| formula | symmetry | method | result |
|---|---|---|---|
| K3VO2S2 | P21/c, #14 | r2SCAN meta-GGA | average Bader volume per K atom 21.5 Å^3; average Bader volume per V atom 8.8 Å^3; average Bader volume per O atom 19.3 Å^3; average Bader volume per S atom 39.2 Å^3 |
| C28H24Cd2N6O12 | P-1, #2 | r²SCAN+rVV10 | average Bader volume per N atom 11.0 Å^3; average Bader volume per H atom 5.2 Å^3; average Bader volume per Cd atom 14.7 Å^3; average Bader volume per C atom 9.7 Å^3; average Bader volume per O atom 15.7 Å^3 |
| YMn2S4 | P-1, #2 | r2SCAN meta-GGA | average Bader volume per Y atom 14.0 Å^3; average Bader volume per Mn atom 12.7 Å^3; average Bader volume per S atom 28.2 Å^3 |
| Sr6Fe5O15 | P1 | r²SCAN+U | average Bader volume per Sr atom 16.6 Å^3; average Bader volume per Fe atom 7.3 Å^3; average Bader volume per O atom 14.0 Å^3 |